{"compound": "(101)-oriented SiO2 in the alpha-cristobalite phase with 4.9 surface F atoms per nm²", "system": "etch step (*O)SiF3 + H(g) → *OH + SiF3(g) (H• breaking the last Si-O back bond, from the O side; once the site has reacted with 2 HF), 1.63 nm² surface cell", "method": "HSE06-D3(BJ)//r2SCAN+rVV10 with a ωB97M-V cluster correction", "remark": "r2SCAN+rVV10 missed its lab check on barriers; a lower path may exist; semilocal DFT tends to lower or remove radicals' barriers", "activation energy from the adsorbed state [eV]": 1.78, "transition-state energy relative to the separated reactants [eV]": 1.79, "reverse activation energy relative to the adsorbed products [eV]": 1.21, "overall Ea (max. rise from any state to a later one, incl. desorption) [eV]": 1.79}
{"compound": "otherwise H-terminated Si(001)-(2×1) with rebonded SB steps", "system": "reaction Si3H8(g) → SiH(SiH3)2* + H* (dissociative adsorption) at two neighbouring rebonded atoms at a step's foot (bare Si and bare Si), 4.73 nm² surface cell", "method": "r2SCAN+rVV10", "remark": "this method missed its lab check on barriers; no saddle was found; the barrier from the intact adsorbed state is unknown", "activation energy relative to the initial point of the path [eV]": 0.00}